PtRhMoW (#47) by DFT (r2SCAN) => N_5d(EF) of W in states/(eV·W atom) 0.59, N_4d(EF) of Mo in states/(eV·Mo atom) 0.98, N_4d(EF) of Rh in states/(eV·Rh atom) 0.43, N_5d(EF) of Pt in states/(eV·Pt atom) 0.25
MnTlCsBr₄ (#11) by r2SCAN+U+rVV10 => electron DOS mass mde 2.0 mₑ, conduction band effective density of states Nc at 300 K 6.8e+19 cm^-3, CB1–CB2 separation within the CBM spin channel 0.08 eV, hole effective mass 1.6 mₑ, density-of-states mass md* for holes 4.0 mₑ, valence-band effective DOS at 300 K 2e+20 cm^-3